First-principles data

Cd1 S2 Zn1 in Pmm2, No. 25 / r²SCAN / a-axis length 3.960 angstrom / cell length b 12.10 angstrom / c 5.587 angstrom
Al2 As8 Ga5 In1 in R3m, No. 160, silicon-on-aluminum substitution (site 1 of 2), substituted fraction x = 1/6 / r²SCAN / a-axis length 4.055 angstrom / c 79.12 angstrom / mean distance between the dopant and its 4 nearest neighbours 2.413 angstrom / volumetric strain based on volume per atom 0.119 %